First-principles data

According to GGA-PBE, Pt<sub>5</sub>S<sub>7</sub>Se<sub>3</sub> (P3m1) (P3m1 ordered phase, 20% dissimilar pairs) has a near-Fermi-level density of states (DOS, window half-width ≈ 0.4 eV) of 0.160 states/eV per atom. At the GGA-PBEsol level, eta-MgZn2 (P63/mmc) (remark: doubtful) shows a near-Fermi-level density of states (DOS, window half-width ≈ 0.4 eV) of 0.264 states/eV per atom. According to RPBE, WPdSi (Pnma) has a near-Fermi-level density of states (DOS, window half-width ≈ 0.4 eV) of 0.513 states/eV per atom. According to SCAN, TaNb<sub>3</sub>V<sub>2</sub>N<sub>6</sub> (P3m1) (+1.5% biaxial strain in (0001), no Poisson relaxation) has a near-Fermi-level density of states (DOS, window half-width ≈ 0.4 eV) of 0.160 states/eV per atom. According to PW91, Zr<sub>2</sub>Ti<sub>2</sub>Hf<sub>3</sub>Si<sub>5</sub> (C2) (pressurized to 1.5 GPa) has a near-Fermi-level density of states (DOS, window half-width ≈ 0.4 eV) of 0.701 states/eV per atom. At the TPSS level, SrRuO<sub>3</sub> (monostrontium ruthenate) (C2/m) shows a near-Fermi-level density of states (DOS, window half-width ≈ 0.4 eV) of 0.612 states/eV per atom. At the optB88-vdW level, Ba4Mg2In2Si3Ge (Fmm2) (+1% uniaxial strain along [001], other dimensions held) shows a near-Fermi-level density of states (DOS, window half-width ≈ 0.4 eV) of 0.454 states/eV per atom. According to r²SCAN, KOs2S6 (Fd-3m) has a near-Fermi-level density of states (DOS, window half-width ≈ 0.4 eV) of 0.830 states/eV per atom. At the GGA-PBEsol level, LuMnHg<sub>2</sub> (P4/mmm) ((100) plane strained biaxially by +1%) shows a near-Fermi-level density of states (DOS, window half-width ≈ 0.4 eV) of 0.683 states/eV per atom, a maximum local spin moment of 3.780 μB, a strain energy per atom of 1.303 meV per atom and an average in-plane normal stress (+ tensile, − compressive) of 0.979 GPa. At the r²SCAN level, Ta5Ge3 (I4/mcm) (+1% biaxial strain in the (001) plane) shows a near-Fermi-level density of states (DOS, window half-width ≈ 0.4 eV) of 0.353 states/eV per atom, a strain energy per atom of 3.875 meV per atom and an average in-plane normal stress (+ tensile, − compressive) of 3.749 GPa. At the AM05 level, Zr<sub>4</sub>Al<sub>3</sub>C<sub>6</sub> (P6<sub>3</sub>/mmc) (uniaxially strained by +1.5% along [0001]) shows a near-Fermi-level density of states (DOS, window half-width ≈ 0.4 eV) of 0.100 states/eV per atom. At the PW91 level, Ta2CrC2 (R-3m) (spins alternating (11-20) planes) shows a near-Fermi-level density of states (DOS, window half-width ≈ 0.4 eV) of 0.579 states/eV per atom and a maximum local spin moment of 1.394 μB. At the r²SCAN level, Ni<sub>6</sub>GeSi<sub>5</sub> (Pmm2) shows a near-Fermi-level density of states (DOS, window half-width ≈ 0.4 eV) of 0.264 states/eV per atom. According to SCAN, PtNiSi<sub>2</sub> (Pmc2<sub>1</sub>) (remark: doubtful: the average over energy may be far from the value at the Fermi level itself, and can even change the other way) has a near-Fermi-level density of states (DOS, window half-width ≈ 0.4 eV) of 0.276 states/eV per atom. According to GGA-PBE, Pt<sub>8</sub>Ge<sub>3</sub>Si<sub>5</sub> (Pm) has a near-Fermi-level density of states (DOS, window half-width ≈ 0.4 eV) of 0.250 states/eV per atom. At the GGA-PBEsol level, Nb<sub>2</sub>CN (Cmmm) (under +0.75% shear between [010] and [001]) shows a near-Fermi-level density of states (DOS, window half-width ≈ 0.4 eV) of 0.397 states/eV per atom, a strain energy per atom of 0.273 meV per atom and a shear stress σ<sub>s</sub> of 1.051 GPa. At the LDA (VWN) level, Pt<sub>3</sub>Ni<sub>4</sub> (Cm) (ferromagnetic order) shows a near-Fermi-level density of states (DOS, window half-width ≈ 0.4 eV) of 1.573 states/eV per atom, a degree of spin polarisation around E<sub>F</sub> of -43.08 % and a maximum local spin moment of 0.766 μB. According to r²SCAN, W<sub>3</sub>TaSe<sub>4</sub>Te<sub>4</sub> (Pmm2) has a near-Fermi-level density of states (DOS, window half-width ≈ 0.4 eV) of 0.230 states/eV per atom. At the LDA level, MnFePtNi (P4mm) ((100) plane strained biaxially by +1.5%) shows a near-Fermi-level density of states (DOS, window half-width ≈ 0.4 eV) of 0.997 states/eV per atom, a maximum local spin moment of 2.911 μB, a strain energy per atom of 7.345 meV per atom and an average in-plane normal stress (+ tensile, − compressive) of 6.539 GPa. At the LDA level, Ti<sub>7</sub>Ag<sub>3</sub>Al<sub>4</sub> (P4mm) (at the lattice parameters of Ti<sub>7</sub>Cu<sub>3</sub>Al<sub>4</sub>) shows a near-Fermi-level density of states (DOS, window half-width ≈ 0.4 eV) of 0.948 states/eV per atom. At the GGA-PBE level, In3Ag5O4 (C2/m) (at 2 GPa) shows a near-Fermi-level density of states (DOS, window half-width ≈ 0.4 eV) of 0.225 states/eV per atom. At the PBE+D3(BJ) level, NbMo3S7Se (P3m1) (at 2 GPa) shows a near-Fermi-level density of states (DOS, window half-width ≈ 0.4 eV) of 0.196 states/eV per atom. At the GGA-PBE level, TaNb3Se8 (P2/m) shows a near-Fermi-level density of states (DOS, window half-width ≈ 0.4 eV) of 0.637 states/eV per atom. According to rev-vdW-DF2, Pt<sub>2</sub>S<sub>2</sub>SeTe (C2/m) (uniaxially strained by +0.5% along [010]) has a near-Fermi-level density of states (DOS, window half-width ≈ 0.4 eV) of 0.279 states/eV per atom, a strain energy per atom of 0.189 meV per atom and an axial stress under uniaxial loading (tensile positive) of 0.586 GPa.